When the (0001) surface of SrMnIrO6 in P312 (ending in half a plane of Sr over 3 O) is calculated with r2SCAN+U, the outward relaxation of surface Sr atoms relative to the slab center is -0.46 angstrom.